Simulation summary

Boltzmann equation in PET-MAD (on a structure that the potential relaxed and DFT didn't) predicts that AlLiC (F-43m, #216) (temperature: 300) has a direction-averaged lattice thermal conductivity at 300 K from the phonon BTE with a machine-learning interatomic potential of 46.20 W/m·K, a lattice thermal conductivity along the most conductive direction at 300 K from the Boltzmann transport equation with a machine-learned potential of 46.20 W/m·K, a phonon thermal conductivity κph in the direction where it is lowest, from the Boltzmann equation with an ML potential at 300 K of 46.2 W/m·K, a highest-to-lowest directional ratio of lattice thermal conductivity κl at 300 K obtained by solving the BTE with a machine learning potential (MLP) of 1.00, a MLIP-BTE average κ_lat at 300 K with no isotope scattering of 46.70 W/m·K and an average phonon broadening relative to mode frequency at 300 K from the BTE with a machine-learning force field of 1.1 %. Boltzmann equation in PET-MAD (on a structure that the potential relaxed and DFT didn't) gives MgK4P2 (R-3m, #166) (temperature: 300) a direction-averaged lattice thermal conductivity at 300 K from the phonon BTE with a machine-learning interatomic potential of 1.00 W/m·K, a lattice thermal conductivity along the most conductive direction at 300 K from the Boltzmann transport equation with a machine-learned potential of 1.10 W/m·K, a phonon thermal conductivity κph in the direction where it is lowest, from the Boltzmann equation with an ML potential at 300 K of 0.80 W/m·K, a highest-to-lowest directional ratio of lattice thermal conductivity κl at 300 K obtained by solving the BTE with a machine learning potential (MLP) of 1.42, a MLIP-BTE average κ_lat at 300 K with no isotope scattering of 1.00 W/m·K and an average phonon broadening relative to mode frequency at 300 K from the BTE with a machine-learning force field of 6.3 %.